Computed values

DFT-LDA run on perovskite BaSnO3, (111) film at +2% biaxial strain, space group R-3c, pseudocubic axes a ≤ b ≤ c (remark: the same calculation in r2SCAN+rVV10 missed its lab check; functionals give different space groups; r2SCAN+rVV10 missed a lab check of how strain shifts anatase's soft mode) finished: soft phonon frequency for polarization along a = 120 1/cm, wavenumber of the soft transverse optical phonon polarised along b = 120 1/cm, soft-mode frequency along the c axis = 120 1/cm, relative contribution of the soft mode to the lattice dielectric constant along a = 0.20, soft-mode fraction of the ionic dielectric tensor component ε_ion,bb = 0.20, soft-mode share of the c-axis lattice permittivity = 0.26
LAK on r2SCAN geometries run on amorphous In-Ga-Zn oxide (In:Ga:Zn = 4:1:1), O atom (bonded to 1 In and 3 Zn; 2.61 Å from the defect) at an O vacancy (charge 0; the missing O was bonded to 1 In, 1 Ga and 2 Zn; nearest metals Ga at 1.6 Å, In at 1.7 Å, Zn at 2.4 Å, Zn at 2.5 Å and Zn at 3.5 Å) (remark: such values missed their lab check; a learned potential made the glass) finished: C_Q (e²qQ/h) of ¹⁷O = -1.46 MHz
rev-vdW-DF2//r2SCAN+rVV10 run on bare W(110) surface, reaction Hf(NO3)4 → HfN4O12* (with its ring open) at a full inhibitor layer of acetylacetone (enol) (bound by Hacac → C5H7O2* + ½ H2; 2.7 per nm²), in-plane cell area 1.48 nm² (remark: not checked against measurements; other bonds change too) finished: reaction energy to the adsorbed products, relative to the separated reactants = -6.02 eV
HSE06 ΔSCF on r2SCAN+rVV10 geometries run on hydroxylated monoclinic HfO2 (-111) facet with 2.3 terminal OH and 2.3 μ-OH groups per nm², C atom (bonded to H and 2 C; one of 3 alike) of intact adsorbed pyridine, surface coverage 0.76 nm⁻² (remark: its lab check passed, but had no case like this) finished: C 1s binding energy (referenced to the vacuum level of the adsorbate-free surface, calibrated to one measured line) = 290.85 eV
r2SCAN+rVV10 run on unsupported 6-cation-layer Hf0.5Zr0.5O2 (001) slab cleaved from the monoclinic P21/c phase, 27 Å² surface cell with 1 × (3 O replaced with 2 N) on top and the same number on the bottom, alternating planes of Hf and Zr (remark: not checked against measurements; the k-mesh can miss a band edge) finished: surface ionization potential on the side where the vacuum level lies higher = 6.55 eV, depth of the valence band maximum below the lower of the two surface vacuum levels = 6.48 eV, χ (face with higher E_vac) = 3.48 eV, electron affinity Eea of the termination with the lower vacuum energy = 3.41 eV, calculated VBM–CBM gap (counting any surface states) = 3.07 eV
HSE06 on r2SCAN geometries run on a-InGaO (In:Ga = 1:1), O atom (neighbours Ga at 1.90 Å (which has 4 O), Ga at 1.96 Å (4 O), In at 2.27 Å (5 O), In at 2.32 Å (5 O); 2.5 Å from the defect) at an O vacancy (charge +2; the missing O was bonded to 1 In and 2 Ga; nearest metals In at 2.1 Å, Ga at 2.2 Å, Ga at 2.3 Å, Ga at 2.7 Å and Ga at 3.2 Å) (remark: such values missed their lab check; a learned potential made the glass; includes a lasting rearrangement of the glass; the sign means little, as η is near 1) finished: C_Q (e²qQ/h) of ¹⁷O = -1.88 MHz, asymmetry parameter of the nuclear quadrupole interaction = 0.92
ωB97M-V//r2SCAN+rVV10 run on H2 adsorbed on amorphous SiO2 with 4.1 Si-CH3 per nm², coverage 0.69 per nm², intact (remark: not checked against measurements; one small patch, and a learned potential made the glass) finished: adsorption energy, defined as E(adsorbate/surface) − E(surface) − E(free adsorbate) = -0.11 eV
RPBE ΔSCF on r2SCAN+rVV10 geometries run on bare, unpassivated (001) surface of the C54 polymorph of TiSi2, surface Ti atom (bonded to 7 Si, and to N of the adsorbate; level with the adsorbate-free surface's top heavy atom) beside intact adsorbed N2O, surface coverage 0.64 nm⁻² (remark: its lab check passed, but had no case like this; the thin slab distorts; the surface is metastable, as it has a lower form; its calibration, in a metal, may not carry over; at best metastable, as a reacted form is lower) finished: Ti 2p3/2 binding energy (referenced to the Fermi level, calibrated to one measured line) = 453.90 eV
ωB97M-V/SMD//B3LYP-D4 with no outer waters run on [Ga(HO2)3(H2O)2] in aqueous solution, trigonal bipyramidal, singlet, ligand bound by 3 O, protonated at O ×3; ligand, in any protonation state: peroxide finished: lowest Wiberg bond order from Ga to the ligand's O = 0.58, highest Wiberg bond order from Ga to the ligand's O = 0.59, smallest Ga–O(water) Wiberg bond index (WBI) = 0.35, WBI_max(Ga–OH₂) = 0.36
HSE06 on r2SCAN geometries run on amorphous In-Zn oxide (In:Zn = 2:1), O atom (bonded to 2 In and 1 Zn; 3.27 Å from the defect) at an O vacancy (charge +2; the missing O was bonded to 3 In; nearest metals In at 2.1 Å, In at 2.6 Å, In at 3.4 Å, In at 3.5 Å and In at 3.5 Å) (remark: such values missed their lab check; a learned potential made the glass) finished: C_Q (e²qQ/h) of ¹⁷O = 5.29 MHz
HSE06 hybrid DFT run on α-germanium, divacancy (V2), at the measured lattice, charge -1, spin 1/2, about Cs symmetry, nucleus: Ge with 3 Ge at 2.47 to 2.49 Å, 4.39 Å from the atom with the most spin (remark: this charge is never the stable one; may be spin-contaminated) finished: spin density integrated over the atom's Voronoi cell = -0.197 electrons, local s-channel spin population (PAW-sphere projection) = -0.034 electrons, p-orbital spin population in the atom's PAW sphere = -0.088 electrons, d-orbital spin population in the atom's PAW sphere = 0.001 electrons
r2SCAN meta-GGA run on C54 TiSi2(001) / Si-terminated fluorite NiSi2(111) junction, written from lowest layer to highest, supercell of 7:12 surface cells, strained by no more than 2.5%, each crystal's close-packed rows at 18° to those just beneath, a-axis shortest, c-axis longest (remark: an idealized interface) finished: net Bader charge per unit area of the lower TiSi2 = 1.9 e/nm², net Bader charge per area of the upper NiSi2 = -1.9 e/nm²
r2SCAN+rVV10 run on zinc blende GaN with Zn on 4.17% of the cation sites and Zr on 4.17% of the cation sites, stress-free, one quasi-random Ga44Zn2Zr2N48 cell (remark: not checked against measurements) finished: energy relative to the wurtzite phase = 25.5 meV per formula unit
RPBE on r2SCAN+rVV10 geometries run on single Mn atom on free-standing ML 1H-WSe2 with one empty Se column (remark: not checked against measurements; assumes that the spin changes freely) finished: cross-layer diffusion barrier starting at the landing site = 2.48 eV
ωB97M-V/SMD//B3LYP-D4 with 12 explicit outer waters run on aqueous [Sr(NH3)(H2O)8]²⁺, tricapped trigonal prismatic, singlet finished: total IAO charge on the outer water molecules = 0.51 e
PBE0-D3(BJ)//ωB97X-D3(BJ) run on gas-phase dissociation SiMe(NMe2)2 → Si(NMe2)2 + CH3 (remark: not checked against measurements) finished: BDE at 0 K = 1.86 eV